First-principles data

When MeSO3H adsorbed on amorphous SiO2 with 4.1 OH per nm² (0.69 intact molecules per nm²) is calculated with HSE06-D3//r2SCAN+rVV10 (remark: the same calculation in r2SCAN+rVV10 missed its lab check; distant slab atoms move, so it may depend on the cell's size; one small patch, and a learned potential made the glass; the surface is metastable, as it has a lower form), the ΔE_ads (negative means binding) is -1.22 eV.
We ran r2SCAN+rVV10 on C2H2/C54-TiSi2(001), clean surface (0.64 intact molecules per nm²) (remark: not checked against measurements; the thin slab distorts; the surface is metastable, as it has a lower form) and found that its ΔE_ads (negative means binding) is -3.20 eV.
When the Si(100)-(2×1) surface bearing one NH2 and one H per Si–Si dimer (all NH2 on the same side of the row) plus adsorbed atomic nitrogen (θ = 0.85 nm⁻²) is calculated with r2SCAN+rVV10 (remark: not checked against measurements; the gap nearly closes, so it's sensitive to the cell and method; a bond of the surface opens), the ΔE_ads (negative means binding) is -5.00 eV and the ΔE_ads relative to ½ N2(g) is -0.21 eV.
We ran r2SCAN+rVV10 on Sn(NMe2)4 adsorbed on chlorinated rutile TiO2(110), with 2.6 terminal Cl and 2.6 bridging Cl per nm² (coverage 0.87 per nm², intact) (remark: not checked against measurements; the gap nearly closes, so it's sensitive to the cell and method; depends on the slab's thickness; a bond of the surface opens) and found that its ΔE_ads (negative means binding) is -1.22 eV.
When chlorine adatom on chlorine-precovered molybdenum (110) (8.0 × 10¹⁴ preadsorbed atoms/cm²) (cell cross-section 1.12 nm^2) is calculated with optB88-vdW//rev-vdW-DF2 (remark: the same calculation in rev-vdW-DF2 missed its lab check on clean surfaces; the layer rearranges into a higher form than its reference, and a lower one may exist), the binding energy to the surface (negative if bound) is -3.27 eV and the weakening of adsorption relative to the clean surface (positive if weaker) is 1.10 eV.
When MoO2Cl2 adsorbed on Mo/N-terminated β-Mo2N(001) is calculated with r2SCAN+rVV10//rev-vdW-DF2 (remark: the same calculation in rev-vdW-DF2 missed its lab check), the binding energy to the surface (negative if bound) is -6.04 eV and the ΔEf [Mo(s), HCl(g), H2O(g), H2(g) reference] is -6.36 eV.
When BuNH2 adsorbed on amorphous Al2O3 with 7.2 OH per nm² (0.90 intact molecules per nm²) is calculated with r2SCAN+rVV10 (remark: not checked against measurements; one small patch, and a learned potential made the glass; the surface is metastable, as it has a lower form), the ΔE_ads (negative means binding) is -1.68 eV.
When MoOCl4 adsorbed on Co(0001), with a full layer of H in fcc hollows (coverage 1.19 per nm², intact) is calculated with rev-vdW-DF2 (remark: not checked against measurements), the ΔE_ads (negative means binding) is -0.81 eV.
When PH3/RuSi(110) (CsCl-type, Ru/Si-terminated) is calculated with RPBE//rev-vdW-DF2 (remark: the same calculation in rev-vdW-DF2 missed its lab check; some starts fell apart, so it may be short-lived), the binding energy to the surface (negative if bound) is -0.92 eV.
When MoF6 adsorbed on a bare NiSi(010) slab, Pnma convention with the shortest lattice constant along b (0.89 intact molecules per nm²) is calculated with rev-vdW-DF2 (remark: not checked against measurements; may include a relaxation of the slab itself; partly dissociated, with a bond stretched by over 18%; the thin slab distorts; the surface is metastable, as it has a lower form; at best metastable, as a reacted form is lower in r2SCAN+rVV10), the ΔE_ads (negative means binding) is -2.61 eV.
We ran RPBE//rev-vdW-DF2 on CH2CHCCH adsorbed on Co/Si-terminated CoSi2(110) (remark: the same calculation in rev-vdW-DF2 missed its lab check) and found that its binding energy to the surface (negative if bound) is -1.72 eV and its E_f (vs. CH4(g), H2(g)) is 5.40 eV.
We ran optB88-vdW//rev-vdW-DF2 on Al(EtCp)Cl2 adsorbed on Al-terminated RuAl(100) (remark: the same calculation in rev-vdW-DF2 missed its lab check) and found that its binding energy to the surface (negative if bound) is -2.61 eV and its ΔEf [Al(s), CH4(g), HCl(g), H2(g) reference] is 1.87 eV.
When CH2CNH adsorbed on Si-terminated IrSi(011) (axes b < a < c) is calculated with optB88-vdW//rev-vdW-DF2 (remark: the same calculation in rev-vdW-DF2 missed its lab check), the binding energy to the surface (negative if bound) is -2.36 eV and the formation energy w.r.t. CH4(g) + NH3(g) + H2(g) is 1.87 eV.
We ran rev-vdW-DF2 on SiH2(NHtBu)2 adsorbed on TiN(111), with a full layer of NH in the places of the next N (0.68 intact molecules per nm²) (remark: not checked against measurements; an idealized termination) and found that its ΔE_ads (negative means binding) is -0.75 eV.
When adsorbed NH3 on β-Si3N4(10-10) with surface densities of 4.5 nm⁻² NH2 and 4.5 nm⁻² NH (0.76 intact molecules per nm²) is calculated with RPA@PBEsol//r2SCAN+rVV10 (remark: not checked against measurements), the ΔE_ads (negative means binding) is -0.28 eV.
We ran optB88-vdW//rev-vdW-DF2 on SiI2 on Si-terminated TiSi(210) (b < c < a setting) (remark: the same calculation in rev-vdW-DF2 missed its lab check; a bond is so stretched that an adsorbate may be little more than its pieces) and found that its binding energy to the surface (negative if bound) is -2.91 eV and its formation energy w.r.t. HI(g) + SiH4(g) + H2(g) is -3.03 eV.
When HCl adsorbed on Si-terminated tetragonal MoSi2(112) precovered with 4.8 Si per nm² (1.24 nm² cell) is calculated with RPBE//rev-vdW-DF2 (remark: the same calculation in rev-vdW-DF2 missed its lab check on clean surfaces), the binding energy to the surface (negative if bound) is 0.08 eV and the weakening of adsorption relative to the clean surface (positive if weaker) is 0.07 eV.
We ran optB88-vdW//rev-vdW-DF2 on cyclo[CH2CH2CH2CH2CH2CH2CHCH] adsorbed on Al-terminated θ-CuAl2(001) (remark: the same calculation in rev-vdW-DF2 missed its lab check) and found that its binding energy to the surface (negative if bound) is -1.29 eV and its E_f (vs. CH4(g), H2(g)) is 5.53 eV.
We ran RPBE-D3//r2SCAN+rVV10 on H2S on the clean SrO-terminated tetragonal SrTiO3(001) surface (0.83 intact molecules per nm²) (remark: not checked against measurements; the real surface's reconstruction is left out; at best metastable, as a reacted form is lower in r2SCAN+rVV10) and found that its ΔE_ads (negative means binding) is -0.32 eV.
When Al(CH3CH(CH2)CH3)2(CH2CHCH2) adsorbed on Al/Ir-terminated IrAl(110) is calculated with optB88-vdW//rev-vdW-DF2 (remark: the same calculation in rev-vdW-DF2 missed its lab check; a pose with a barely broken bond is lower; some starts fell apart, so it may be short-lived), the binding energy to the surface (negative if bound) is -2.78 eV and the formation energy with Al(s), CH4(g) and H2(g) as reference states is 5.46 eV.
When SiMe3(NMe2) adsorbed on bare Cu2O(111) (0.81 intact molecules per nm²) is calculated with r2SCAN+rVV10 (remark: not checked against measurements; the surface is metastable, as it has a lower form), the ΔE_ads (negative means binding) is -1.80 eV.
We ran rev-vdW-DF2//r2SCAN+rVV10 on atomic H adsorbed on 4H-SiC(0001), with one H on each top Si atom (coverage 1.02 per nm²) (remark: not checked against measurements; at best metastable, as a reacted form is lower in r2SCAN+rVV10; a bond of the surface opens) and found that its ΔE_ads (negative means binding) is -0.26 eV and its ΔE_ads relative to ½ H2(g) is 2.17 eV.
We ran r2SCAN+rVV10 on HfI4 adsorbed on amorphous Si2N2O with 1.7 NH2, 3.4 OH and 3.4 NH per nm² (coverage 0.85 per nm², intact) (remark: not checked against measurements; one small patch, and a learned potential made the glass; the surface is metastable, as it has a lower form; a bond of the surface opens) and found that its ΔE_ads (negative means binding) is -1.63 eV.
We ran ωB97M-V//r2SCAN+rVV10 on CoCp(CO)2 adsorbed on hydroxylated hexagonal La2O3(0001), with 10.0 OH per nm² (0.83 intact molecules per nm²) (remark: not checked against measurements; one of several forms of this termination; the surface is metastable, as it has a lower form; a bond of the surface opens) and found that its ΔE_ads (negative means binding) is -1.10 eV.
We ran HSE06-D3//r2SCAN+rVV10 on H2O2/H/Si0.5Ge0.5(100)-(2×1) with 1 ML H, i.e. one H per surface dimer atom (0.82 intact molecules per nm²) (remark: not checked against measurements; one random arrangement of the alloy; at best metastable, as a reacted form is lower in r2SCAN+rVV10) and found that its ΔE_ads (negative means binding) is -0.27 eV.
When GaEt3 adsorbed on bare amorphous InGaZnO4 (coverage 0.86 per nm², intact) is calculated with r2SCAN+rVV10 (remark: not checked against measurements; partly dissociated, with a bond stretched by over 18%; one small patch, and a learned potential made the glass; at best metastable, as a reacted form is lower in r2SCAN+rVV10), the ΔE_ads (negative means binding) is -2.10 eV.
We ran optB88-vdW//rev-vdW-DF2 on AlHBr2 on W(110) (remark: the same calculation in rev-vdW-DF2 missed its lab check; some starts fell apart, so it may be short-lived) and found that its binding energy to the surface (negative if bound) is -2.90 eV and its formation energy with Al(s), HBr(g) and H2(g) as reference states is -4.78 eV.
When Hf(NMe2)4 adsorbed on a free monolayer of h-BN (0.74 intact molecules per nm²) is calculated with RPBE-D3//r2SCAN+rVV10 (remark: not checked against measurements), the ΔE_ads (negative means binding) is -0.63 eV.
We ran r2SCAN+rVV10 on dicobalt hexacarbonyl tert-butylacetylene adsorbed on AlN(0001), with NH2 on three in four of the top Al atoms and NH3 on the rest (coverage 1.00 per nm², intact) (remark: not checked against measurements; the slab has an unscreened polarization field) and found that its ΔE_ads (negative means binding) is -0.95 eV.
When adsorbed AlCl3 on bare Ir(111) (0.98 intact molecules per nm²) is calculated with rev-vdW-DF2 (remark: the same calculation in r2SCAN+rVV10 missed its lab check; counts from the monomer, though the vapour can be largely dimers), the ΔE_ads (negative means binding) is -1.95 eV.
We ran r2SCAN+rVV10 on Me2S adsorbed on bare Cu(111) (1.14 intact molecules per nm²) (remark: this method missed its lab check) and found that its ΔE_ads (negative means binding) is -1.08 eV.
We ran HSE06-D3//r2SCAN+rVV10 on HCOOH adsorbed at the bare (010) face of β-Ga2O3 (0.73 intact molecules per nm²) (remark: the surface is metastable, as it has a lower form; at best metastable, as a reacted form is lower in r2SCAN+rVV10; a bond of the surface opens) and found that its ΔE_ads (negative means binding) is -2.19 eV.